DFT results

1. YV2Ru3 in P4/mmm, No. 123, at 6 GPa: r2SCAN ΔV/V_0 -2.927 %
2. SnPt4S7Se3 in P3m1, No. 156, at 6 GPa: r2SCAN+D3(BJ) ΔV/V_0 -11.10 %
3. γ-GaSe in R3m, No. 160, at 1.5 GPa: HSE06+D3 ΔV/V_0 -4.895 %
4. WSe2 in P-6m2, at 1 GPa: r2SCAN+rVV10 ΔV/V_0 -2.405 %
5. WFe3Ni4 in I4/mmm, No. 139, at 2 GPa: PBEsol ΔV/V_0 -0.845 %
6. Fe3NiSi4 in R3, at 5 GPa: PBEsol ΔV/V_0 -2.052 %
7. Pb2TiO4 in I4/mmm, No. 139, at 9 GPa: HSE06 ΔV/V_0 -5.484 %
8. GeMg4O5 in I4/mmm, No. 139, at 10 GPa: r2SCAN ΔV/V_0 -5.641 %
9. CsRbNaAs in P6_3mc, No. 186, at 1 GPa: HSE06 ΔV/V_0 -7.684 %
10. Sn2Si5C4Ge3 in R3m, No. 160, at 1.5 GPa: r2SCAN+rVV10 ΔV/V_0 -2.481 %
11. Mg2SnHg2S5 in R3m, at 8 GPa: r2SCAN ΔV/V_0 -8.483 %
12. Zr4S5Se2Te in P3m1, No. 156, at 4 GPa: r2SCAN+D3(BJ) ΔV/V_0 -8.711 %
13. Al5PSb4 in I-4, No. 82, at 3 GPa: HSE06 ΔV/V_0 -4.306 %
14. Ge3Si4C3 in R3m, No. 160, at 4.5 GPa: r2SCAN ΔV/V_0 -3.578 %
15. Mg2Pb2SnSe5 in I4/mmm, No. 139, at 8 GPa: r2SCAN ΔV/V_0 -11.52 %
16. XeF2 in I4/mmm, at 2 GPa: HSE06+D3 ΔV/V_0 -14.09 %